Formula  Symmetry  Theory  Result
cubic Nb3Mo5  Im-3m, No. 229  Meep, on r²SCAN  contrast of the mask's dense lines 90.2 %; mask's difference in best focus between two pitches 14.1 nm
(110)-oriented monoclinic Al5P3Se3 surface  Cm, No. 8  r²SCAN  surface energy 0.75 J/m2